Compound; Space group; Case; Theory; Valence band maximum below the vacuum level [eV]
monoclinic ZnAs2 (001) surface; -; terminated by 2 As over ZnAs, from the bulk band edges; r²SCAN; 5.09
Zn4(P2S6)3 (111) surface; #12; terminated by a half-occupied layer of S over S (out of ZnS), Zn (out of ZnS), PS, a half-occupied layer of S and S, from the bulk band edges; r²SCAN+rVV10; 6.07